We ran r2SCAN on a (101̄0)-oriented Bi₂FeTb₆ surface [P6̄2m, no. 189] and found that its surface formation energy is 0.85 J/m2.
When the (01-15) surface of Zr2PtAl3 [R-3m] is calculated with r2SCAN, the surface formation energy is 1.98 J/m2.
When the (012) surface of Li2TeS3 [P21/c] is calculated with r²SCAN+rVV10, the surface formation energy is 0.35 J/m2.
We ran r2SCAN on a (110)-oriented ordered GaSb₀.₁₂₅As₀.₈₇₅ surface [F4̄3m, no. 216] and found that its surface formation energy is 0.67 J/m2.
When a (110)-oriented L12 Pd₃Ti surface is calculated with r2SCAN, the surface formation energy is 2.07 J/m2.
We ran r2SCAN on the (100) surface of Ag16In15AlSe16S16 [C2] (remark: perhaps lowered by a distortion) and found that its surface formation energy is 0.53 J/m2.
When the (210) surface of HoAu2Zn9 [I41/amd] is calculated with r2SCAN, the surface formation energy is 1.11 J/m2.
We ran r²SCAN+rVV10 on a (001)-oriented Y₄As₂O surface [I4/mmm, no. 139] and found that its surface formation energy is 1.11 J/m2.
When a (311̄)-oriented Ga₃CuZr₂ surface [Cm, no. 8] is calculated with r²SCAN+rVV10, the surface formation energy is 2.03 J/m2.
When a (101)-oriented Zn₆Ag₆Mg surface [Immm, no. 71] is calculated with r2SCAN, the surface formation energy is 1.03 J/m2.
When the (2-10) surface of KCu2AsS3 [P-1] is calculated with r2SCAN, the surface formation energy is 0.31 J/m2.
When a (0001)-oriented OsTa₄ surface [R3̄m, no. 166] is calculated with r2SCAN, the surface formation energy is 2.96 J/m2.
We ran r2SCAN on a (101̄3)-oriented CoSn-type TlPt surface and found that its surface formation energy is 0.70 J/m2.
We ran r2SCAN on a (131)-oriented NbMg₂N₃ surface [Cc, no. 9] and found that its surface formation energy is 1.27 J/m2.
We ran r2SCAN on the (112) surface of La3Pd4Ga7 [C2/m] and found that its surface formation energy is 0.95 J/m2.
When the (10-10) surface of Hf3N [R-3c] is calculated with r2SCAN, the surface formation energy is 2.33 J/m2.
We ran r2SCAN on a (101̄)-oriented KAsSe₂ surface [Cc, no. 9] and found that its surface formation energy is 0.23 J/m2.
We ran RPBE on a (404̄1)-oriented Pd₁₃Cu₃S₇ surface [R3m, no. 160] and found that its surface formation energy is 0.67 J/m2.
When a (0001)-oriented In₂Te surface [P3̄m1, no. 164] is calculated with r²SCAN+rVV10, the surface formation energy is 0.46 J/m2.
We ran r2SCAN on a (202̄1)-oriented ZnHf₂N surface [P6₃/mmc, no. 194] and found that its surface formation energy is 1.84 J/m2.
We ran r2SCAN on a (011)-oriented In₈Ag₃Ca₃ surface [Immm, no. 71] and found that its surface formation energy is 0.72 J/m2.
When a (221)-oriented Ga₃AsTeSe₂ surface [Cm, no. 8] is calculated with r²SCAN+rVV10, the surface formation energy is 0.58 J/m2.
When a (011̄1)-oriented ScAsO₃ surface [R3m, no. 160] is calculated with r2SCAN, the surface formation energy is 0.94 J/m2.
When a (1̄11)-oriented MoSc₆La₁₇O₃₆ surface [P1, no. 1] is calculated with r2SCAN (remark: may be polar), the surface formation energy is 1.08 J/m2.
We ran r2SCAN on a (021)-oriented RhFe₂ surface [Cmcm, no. 63] and found that its surface formation energy is 2.50 J/m2.
When the (001) surface of Mo4FeB3 [I4/mcm] is calculated with r2SCAN, the surface formation energy is 3.20 J/m2.
When a (112)-oriented BeCoTa₄ surface [P4/mcc, no. 124] (ISPIN = 1) is calculated with r2SCAN, the surface formation energy is 2.99 J/m2.
We ran r²SCAN+rVV10 on a (121)-oriented Hg₃TeS₂ surface [Imm2, no. 44] and found that its surface formation energy is 0.38 J/m2.
We ran r2SCAN on the (100) surface of Ni5GeP [P4/mmm] (no spin) and found that its surface formation energy is 1.85 J/m2.
When a (010)-oriented Ta₂ZrC₂ surface [Immm, no. 71] is calculated with r2SCAN, the surface formation energy is 2.29 J/m2.
We ran r2SCAN on a (401̄)-oriented Ni₃HfGe₂ surface [C2/m, no. 12] and found that its surface formation energy is 1.75 J/m2.
We ran r²SCAN+rVV10 on a (100)-oriented SnHgAg₂Te₂S₂ surface [C2, no. 5] (remark: may be polar) and found that its surface formation energy is 0.71 J/m2.